Calculated properties

## Zn4TeSeS2 in P-42m
PBEsol+D3(BJ) results
mean electron effective mass: 0.14 electron masses

## ε-gallium(II) selenide, free-standing 2D crystal, 4 layers thick
PBE+D3(BJ) results
mean electron effective mass: 0.13 electron masses

## germanium(IV) sulfide (GeS2) in P42/nmc, free-standing 2D crystal, 4 layers thick
PBEsol+D3 results
mean electron effective mass: 0.22 electron masses

## In2AlGaS3Se in Pm
PBEsol results
mean electron effective mass: 0.37 electron masses